## [Mn(C₂H₆O₇P₂)(H₂O)₄](aq), octahedral, sextet, ligand bound by 2 phosphoryl O, protonated at alcohol O and phosphoryl O ×2; ligand, in any protonation state: 1-hydroxyethane-1,1-diphosphonate
B3LYP-D4/C-PCM with 12 explicit outer waters results
mean bond length from Mn to the ligand's phosphoryl O: 2.186 Å
mean bond length from Mn to water: 2.233 Å
number of hydrogen bonds donated to the outer waters: 8
number of hydrogen bonds accepted from the outer waters: 7